## Ge2MgPtSr (I-4m2)
r²SCAN results
DOS(EF) (with SOC): 0.29 per eV per atom